r²SCAN predicts that tetragonal Ni2TaB2 (I4/mmm) has an interband ε2 (3 eV) of 10 and an interband ε2 (5 eV) of 11. r²SCAN predicts that Ca2NiCuGa (Imm2) has an interband ε2 (3 eV) of 5.9 and an interband ε2 (5 eV) of 4.3.